Computed values

Compound & Space group & System & Theory & Remark & Result \\
\hline
Y(EtCp)3 adsorbed on α-cristobalite SiO2(101) with 4.9 single silanols per nm² & - & adsorbed as the whole molecule, 0.61 per square nanometre & r2SCAN+rVV10 & - & length of the shortest adsorbate-to-surface Y-O bond 2.50 Å; maximum adsorption-induced Y–C bond length change 0.173 Å; largest change in C-C bond length on adsorption 0.015 Å \\
the second transition state in the aqueous cleavage of the Ge-O bond of Ge(OH)3-OGeH3 (a cluster model of GeO2) by water & - & 3 further explicit waters, in pure water, associative path; at this point: 2 H transfers & ωB97M-V/SMD//B3LYP-D4 & - & Ge-O WBO (bond to leaving group) 0.68; central Ge atomic charge (IAO) 1.71 e; q$_{IAO}$(leaving O) -0.93 e \\
In-Ga-Zn oxide (amorphous, 10:1:1 metal atomic ratio) & - & O atom (bonded to 3 In at 2.00 to 2.15 Å), pristine, quenched model 1 & DFT (r2SCAN) & such values missed their lab check; a learned potential made the glass & ¹⁷O quadrupole coupling constant (C_Q) 4.96 MHz; EFG asymmetry parameter η 0.34 \\
zinc-blende ZnS & - & Cl-for-S substitution complexed with a vacancy on the S sublattice (ClS–VS), most stable configuration on the diffusion path & DFT (r2SCAN) & a rival form or path lies close; not checked against measurements & ΔV$_{rel}$ (q = +1, E$_F$ = E$_V$) -8.1 Å3; relaxation volume in charge state +1 with the Fermi level at the conduction band minimum 1.3 Å3 \\
gallium nitride & P6$_3$mc & As replacing N at an edge-type threading dislocation with an a-type Burgers vector, Burgers vector 1/3⟨11-20⟩, line along [0001], glide plane (1-100), core structure: 5/7 ring, one defect per 10.4 Å of line & DFT (r2SCAN) & this method missed its lab check in Si & binding energy to the dislocation (positive = attractive) at a Fermi level 1.14 eV above the VBM 3.04 eV; binding energy to the dislocation (positive = attractive) at a Fermi level 1.99 eV above the VBM 2.63 eV \\
H$_2$SO$_4$-assisted Si-O hydrolysis step in aqueous etching of SiO$_2$ (modeled by the SiF$_3$-OSi(OH)$_3$ cluster) & - & associative route in 1 M pre-associated etchant with 3 extra explicit solvent waters & r2SCAN-D4/SMD//B3LYP-D4 & this method missed its lab check & ΔG(separated reactants → reactant complex) at 25 °C 9.5 kJ/mol; ΔG of the first intermediate (adduct) vs. separated reactants at 25 °C 21.6 kJ/mol; Gibbs free energy change from the isolated reactants to the second transition state (involving 2 H transfers) at 25 °C 44.7 kJ/mol; Gibbs energy ΔG of the 2nd intermediate (addition complex) relative to the infinitely separated reactants at 25 °C 26.0 kJ/mol; Gibbs free energy of TS3 (H transfer) relative to the separated reactants at 25 °C 32.1 kJ/mol; G(INT3, adduct) − G(separated reactants) at 25 °C 27.2 kJ/mol \\
Ni self-interstitial diffusion along the Σ5(210)[001] symmetric tilt grain boundary of CsCl-type NiAl & - & - & RPBE & not checked against measurements & segregation energy relative to the same defect in bulk NiAl (negative = favourable) -2.74 eV \\
monoclinic gallium oxide & - & P-for-O substitution (PO), charge +2, spin 1/2, on the O site with 3 Ga at a mean 1.91 Å, about C1 symmetry, nucleus: Ga with 5 O at 1.92 to 2.09 Å and 1 P at 2.38 Å, 2.38 Å from the atom with the most spin & r2SCAN on HSE06 geometries & this charge is never the stable one & ⁶⁹Ga quadrupole coupling constant -16.4 MHz; net unpaired spin inside the atomic Voronoi polyhedron 0.039 electrons \\
In-Ga-Zn oxide (amorphous, 2:1:2 metal atomic ratio) & - & O atom (bonded to 2 In and 1 Zn; 3.39 Å from the defect) at interstitial H (charge +1; as a hydroxyl; nearest metals In at 2.6 Å, In at 2.7 Å, Zn at 2.7 Å, Zn at 2.8 Å and Zn at 3.0 Å) & DFT (r2SCAN) & such values missed their lab check; a learned potential made the glass & ¹⁷O quadrupole coupling constant (C_Q) 4.59 MHz; EFG asymmetry parameter η 0.34 \\
a-TiO$_2$ (4.1 OH/nm²) & - & reaction O-H* + Ti(NMe2)4 → O-Ti(NMe2)3* + HNMe2 (Ti(NMe2)4 = tetrakis(dimethylamido)titanium) at a full inhibitor layer of butanethiol (bound by BuSH + OH* → C4H9S* + H2O; 2.7 per nm²), less one molecule per cell,, in-plane cell area 1.46 nm² & rev-vdW-DF2//r2SCAN+rVV10 & not checked against measurements; one patch of a glass that a learned potential made & energy of the transition state with respect to the separated reactants -0.94 eV; activation barrier from the adsorbed state 0.39 eV; adsorbed-product state energy with respect to the isolated reactants -1.87 eV; overall reaction energy, separated reactants to separated products -1.40 eV \\
c-silicon & - & substitutional vanadium atom, defect charge 0, total spin 1/2, point symmetry close to D2d & r2SCAN on HSE06 geometries & the ground state is unsure; sensitive to the k-mesh & total spin-up minus spin-down population of the Si atoms -0.34 electrons; total spin-up minus spin-down population of the V atoms 1.34 electrons \\
clean (0001) surface of ruthenium & - & reaction [C5H14NSi]* + Ru(EtCp)2 → EtCp* + [C5H14NSi]Ru(EtCp)* (Ru(EtCp)2 = bis(ethylcyclopentadienyl)ruthenium) at a full inhibitor layer of (dimethylamino)trimethylsilane (bound by SiMe3(NMe2) → SiC5H14N* + ½ H2; 1.9 per nm²), in-plane cell area 1.57 nm² & rev-vdW-DF2//r2SCAN+rVV10 & not checked against measurements; from a constrained structure, not a true saddle & energy of the transition state with respect to the separated reactants 4.56 eV; activation barrier from the adsorbed state 5.12 eV \\
Fe grown pseudomorphically on Ag(111) & - & 3 ML coverage & r2SCAN+rVV10 & - & Φ 4.16 eV; minimum first-layer–substrate Ag distance 2.75 Å; Bader charge per atom in the first layer 0.20 e; absolute value of the Hirshfeld-projected spin moment per atom, top layer 3.17 μB; d-band center of the top layer relative to the Fermi level -1.28 eV \\
baddeleyite-type hafnium oxide & - & Re-for-Hf substitution (ReHf) & hybrid DFT (HSE06) & - & distance between Re and its nearest neighbor O in the 0 charge state 1.95 Å; off-centre displacement of the Re atom at charge 0 0.23 Å; distance between Re and its nearest neighbor O in the -1 charge state 2.00 Å; off-centre displacement of the Re atom at charge -1 0.22 Å; distance between Re and its nearest neighbor O in the -3 charge state 2.07 Å; off-centre displacement of the Re atom at charge -3 0.68 Å \\
LiIrIn$_2$ & Fm$\bar{3}$m & grain-boundary-free, perfectly rough surfaces (p = 0), orientationally averaged & r2SCAN + spin-orbit coupling + a Boltzmann size-effect model & not checked against measurements; its bulk resistivity comes from a calculation that missed its lab check & resistivity of a 5 nm wide square wire at 295 K 30.4 uOhm cm; resistivity of a 10 nm wide square wire at 295 K 20.3 uOhm cm; resistivity of a 20 nm wide square wire at 295 K 15.2 uOhm cm; resistivity of a 50 nm wide square wire at 295 K 12.3 uOhm cm \\
the reaction Si2Cl6* → SiCl2SiCl3* + Cl* on Si-terminated CoSi2(111) & - & - & rev-vdW-DF2 & not checked against measurements & reaction energy at infinite separation of the adsorbed species -0.92 eV \\